Calculated properties

formula  space group  case  measured  theory  remark  result
Ti2P4Te  P-6m2  -  -  r2SCAN  -  average DOS within approximately ±0.2 eV of the Fermi level 0.452 states/eV per atom
ZnGeAl  P4mm  lattice fixed to that of ZnLiAl  -  revTPSS  doubtful  average DOS within approximately ±0.2 eV of the Fermi level 0.377 states/eV per atom; mean carrier speed at the Fermi energy 10.57 10⁵ m/s
NbZrPb2O6  P4/mmm  uniaxial strain ∥ [001]: +3%, transverse dimensions constant  -  PBE  -  average DOS within approximately ±0.2 eV of the Fermi level 0.365 states/eV per atom; strain energy per atom 10.24 meV/atom; uniaxial stress (+ tensile, − compressive) 7.602 GPa
Cr3Se4  C2/m  -  ordered moment 3 μB (for Cr, 4.2 K, Cr II site)  r2SCAN  -  average DOS within approximately ±0.2 eV of the Fermi level 0.243 states/eV per atom; spin polarisation in the vicinity of the Fermi level 98.14 %; maximum spin magnetic moment on a single atom 3.497 μ_B